| compound | space group | system | method | remark | result |
|---|---|---|---|---|---|
| C₂Pb₃Zr₄ | P6₃/mmc, #194 | (0001) facet | r²SCAN | - | adsorption energy of whole H2O in r2SCAN -0.10 eV |
| LiIr2O4 | P2/m | - | r²SCAN | - | bulk modulus 89 GPa |
| BaSrSn2Se4 | P2 | (100) surface | r2SCAN+rVV10 | - | ionization potential 4.9 eV |
| CsLu₇Na₂O₁₂ | C2/m, #12 | - | r²SCAN | - | density 7.22 g/cm³; energy above competing phases 54 meV/atom; cohesive energy 6.39 eV/atom |
| PbSb2O6-type O₆Sb₂Sr | - | (21̄1̄2) facet | r2SCAN+rVV10 | - | surface energy 1.2 J/m² |
| Be₄Si₂Zr₃ | P3̄m1, #164 | - | r²SCAN | - | volume 14 Å³ per atom |
| EuHgSn2P2 | P-3m1 | - | r2SCAN+rVV10 | - | bulk modulus 39 GPa |
| Co₂MnV | Fm3̄m, #225 | - | r²SCAN | - | volume 12 Å³ per atom |
| O₆ReTc | Fm3̄m, #225 | - | r²SCAN | - | shear modulus 133 GPa; Young's modulus 339 GPa |
| Mn5AlB4 | Pmmm | - | r²SCAN | - | net moment 0.0 μB per atom |
| As₂P₄Sn₃Zn₃ | I4̄2d, #122 | - | DD-r2SCANH with spin-orbit coupling | - | calculated band gap 1.3 eV |
| AlOs₄ScTaTi | P4/mmm, #123 | - | PBEsol | - | energy of formation -0.5 eV per atom |
| CoO₆WY | Pna2₁, #33 | - | r²SCAN | - | energy of formation -2.5 eV per atom |
| BaCsIn₂Ru₈Sn₅Ta₃ | Pmm2, #25 | - | r2SCAN+rVV10 | the magnetic order is undecided | net moment 0.0 μB per atom |
| Cd₂Hg₂MgTe₅ | I4̄m2, #119 | - | r2SCAN+rVV10 | - | bulk modulus 42 GPa |
| FeMnNiSi | F4̄3m, #216 | - | r²SCAN | - | largest atomic moment 3.19 μB; magnetisation 1.31 T; size of the spin polarisation at Fermi level 100 %; lead of parallel spins over the best other order 78 meV per magnetic atom |
| Nb₂S₅ | P321, #150 | - | r2SCAN+D4 | - | bulk modulus 10 GPa |
| Li₆O₂Te | P3̄1m, #162 | - | HSE06 | - | volume 15 Å³ per atom |
| Ba₆O₅₄PdTi₂₃ | Pm, #6 | - | HSE06 | - | calculated band gap with spin-orbit coupling 3.23 eV |
| TaNbMo2B4 | Pm | - | PBEsol | - | density 9.93 g/cm³; energy above competing phases 4 meV/atom; states at Fermi level 0.38 per eV per atom |
| tetragonal BaO₂ | - | (001) facet | r2SCAN+U+rVV10 | - | ionization potential 4.6 eV |
| CdF₁₆Mg₄V₃ | Imm2, #44 | - | r2SCAN+U | the magnetic order is undecided | net moment 0.1 μB per atom |
| Be₂O₅Tm₂ | P1̄, #2 | hydrogen interstitial (Hᵢ) | the study of a defect (r2SCAN, against HSE06's band edges) | - | defect's formation energy in mid-gap, under the growth that favours it 0.40 eV |
| BiO₆Re₂ | C2/c, #15 | - | r²SCAN | - | energy of formation -1.6 eV per atom |
| Al₁₃NaTe₂₀Zn | P1, #1 | - | r²SCAN | - | density 4.35 g/cm³; energy above competing phases 8 meV/atom; cohesive energy 3.29 eV/atom |
| As₂SiTe₄ | P4₂/m, #84 | - | r2SCAN+rVV10 | - | energy of formation 0.0 eV per atom |
| As₂Ba₂S₆Zn | P2₁, #4 | - | r²SCAN | - | electrons' distance to the next band at their edge 0.46 eV; holes' least distance to the next band, among the states near their edge 0.00 eV; hole mass in the lightest direction 2.64 mₑ; hole mass in the heaviest direction 8.48 mₑ; distance from the holes' edge to the other spin's 0.00 eV; holes' distance to the next band at their edge 0.10 eV |
| Ga₂HfS₂Se₂ | R3m, #160 | - | r²SCAN | - | density 5.19 g/cm³; energy above competing phases 6 meV/atom; cohesive energy 4.45 eV/atom |
| Li11Hg4Sn4SbTe20 | I-4 | - | r2SCAN+rVV10 | - | net moment 0.0 μB per atom |
| La4Sb2O | I4/mmm | - | r2SCAN+rVV10 | - | bulk modulus 70 GPa |
| LaO₃Y | R3̄, #148 | (011̄2) facet | r²SCAN | - | surface energy 1.0 J/m² |
| rhombohedral KNbO₃ | - | (101̄1) facet | r²SCAN | may be polar | surface energy 0.9 J/m² |